Relaxed structures from a DFT study of Mg on B's site next to interstitial H in BN (P63/mmc); at the measured lattice

They can include metastable forms, forms that only their symmetry keeps from distorting, and reference structures, such as a clean host or a free molecule. Many lattices were held, and may come from another functional. Learned potentials proposed many of the starting structures, and made any amorphous part.

A supercell with the defect (83 B, 1 H, 1 Mg and 84 N atoms, charge +1, net moment 1 μB), relaxed in HSE06:
169
Lattice="-8.764 6.5056 -6.661 -8.764 6.5056 6.661 8.764 6.5056 -6.661" pbc="T T T"
N 0.097 11.556 -11.6
N -1.234 13.896 -11.468
Mg -1.318 12.2 -10.409
B -6.26 9.392 -8.319
B -3.761 9.389 -8.291
B -1.243 9.388 -8.259
B 1.268 9.39 -8.289
B 3.766 9.394 -8.332
N -5.004 10.118 -8.305
N -2.499 10.119 -8.258
N 2.512 10.118 -8.301
B -5.014 11.56 -8.293
N -6.255 12.286 -8.32
N -3.751 12.287 -8.257
N -1.247 12.287 -8.292
B -6.257 13.732 -8.322
B -3.757 13.74 -8.258
N -5.001 14.455 -8.306
B -5.003 15.905 -8.316
N -6.253 16.623 -8.333
N 0.008 10.118 -8.244
B -2.525 11.55 -8.193
B 0.036 11.55 -8.199
B -1.245 13.765 -8.204
N -2.498 14.459 -8.242
B 4.945 5.796 -5.181
N 5.008 7.242 -5.138
B 3.751 7.972 -5.069
B 6.246 7.997 -5.069
N -10.012 15.922 -5.097
N -7.486 15.91 -5.072
B -8.731 16.647 -5.071
N -6.216 5.079 -5.038
N -3.733 5.079 -5.004
N -1.243 5.077 -4.984
N 1.246 5.075 -4.984
N 3.726 5.069 -5.049
B -7.469 5.794 -5.015
B -4.976 5.806 -5.019
B -2.488 5.803 -4.991
B 0 5.801 -4.984
B 2.483 5.801 -5.015
N -2.489 7.249 -4.992
N 0.007 7.246 -4.988
N 2.505 7.246 -5.029
N -7.483 7.257 -5.02
N -4.985 7.252 -5.01
B -8.712 8.006 -4.987
B -6.233 7.978 -5.016
B -3.738 7.973 -4.997
B -1.242 7.97 -4.986
B 1.254 7.97 -5
N -8.736 9.445 -5.014
N -6.238 9.425 -5.005
N -3.739 9.419 -4.994
N -1.241 9.416 -4.987
N 1.257 9.413 -4.993
N 3.76 9.414 -5.027
B -4.988 10.144 -4.997
B -2.491 10.139 -4.986
B 0.008 10.136 -4.982
B 2.506 10.135 -4.996
B -10.001 10.152 -5.026
B -7.481 10.159 -5.008
N -10.005 11.589 -5.017
N -7.493 11.598 -5.009
N -4.991 11.588 -4.997
N -2.491 11.585 -4.994
N 0.007 11.582 -4.983
B -8.749 12.313 -5.016
B -6.24 12.314 -5.006
B -3.742 12.31 -4.989
B -1.242 12.306 -4.975
N -8.753 13.755 -5.029
N -6.242 13.754 -5.017
N -3.741 13.753 -4.993
N -1.243 13.75 -4.981
B -10.007 14.472 -5.047
B -7.493 14.472 -5.043
B -4.991 14.478 -5.007
B -2.493 14.476 -4.982
N -4.987 15.92 -5.015
B -6.235 16.644 -5.04
B -2.497 2.889 -1.677
B 0.004 2.888 -1.667
N -3.749 3.612 -1.673
N -1.246 3.611 -1.671
N 1.257 3.611 -1.664
B -3.747 5.057 -1.668
B -1.246 5.057 -1.676
B 1.254 5.056 -1.668
N -2.498 5.78 -1.676
N 0.006 5.78 -1.676
B -5 7.226 -1.653
B -2.497 7.225 -1.683
B 0.006 7.225 -1.681
N -3.751 7.948 -1.678
N -1.246 7.948 -1.687
N 1.259 7.948 -1.678
B -6.254 9.397 -1.656
B -3.751 9.393 -1.693
B -1.245 9.393 -1.692
B 1.258 9.395 -1.676
N -12.514 10.121 -1.651
N -5.003 10.117 -1.686
N -2.499 10.116 -1.7
N 0.006 10.117 -1.681
B -15.019 11.564 -1.668
B -12.516 11.569 -1.661
B -10.01 11.57 -1.654
B -7.505 11.567 -1.669
B -5.003 11.563 -1.698
B -2.5 11.561 -1.706
B 0.007 11.562 -1.672
N -13.767 12.288 -1.668
N -11.262 12.29 -1.661
N -8.758 12.29 -1.664
N -6.254 12.287 -1.687
N -3.751 12.286 -1.704
N -1.248 12.284 -1.673
B -13.77 13.731 -1.662
B -11.264 13.733 -1.653
B -8.756 13.733 -1.657
B -6.251 13.732 -1.683
B -3.75 13.732 -1.695
B -1.246 13.731 -1.676
N -15.019 14.454 -1.661
N -12.515 14.456 -1.654
N -7.505 14.456 -1.66
N -5.001 14.455 -1.687
N -2.498 14.454 -1.678
B -6.243 5.055 -1.618
N -7.503 5.782 -1.566
N -5.001 5.781 -1.647
B -7.498 7.232 -1.582
N -6.255 7.95 -1.631
N -8.757 7.953 -1.569
B -11.264 9.409 -1.618
B -8.756 9.407 -1.614
N -10.01 10.122 -1.632
N -7.506 10.121 -1.648
N -10.01 14.458 -1.641
H -1.836 11.925 0.87
N -2.606 11.521 1.4
B -2.531 10.075 1.503
N -2.502 2.928 1.603
B -3.76 3.643 1.631
B -2.497 5.801 1.649
N -2.498 7.244 1.644
N -3.774 9.386 1.623
B -5.022 10.123 1.633
N -6.257 5.072 1.68
N -3.752 5.081 1.658
B -7.506 5.797 1.689
B -5.008 5.794 1.676
N -7.508 7.241 1.692
N -5.011 7.234 1.682
B -3.761 7.944 1.656
B -8.757 7.967 1.691
B -6.26 7.961 1.687
N -11.255 9.414 1.676
N -8.759 9.411 1.688
N -6.264 9.407 1.676
B -12.503 10.14 1.662
B -10.008 10.138 1.683
B -7.514 10.135 1.683
N -7.507 5.78 4.994
B -7.508 7.225 4.999
N -8.759 7.948 4.999
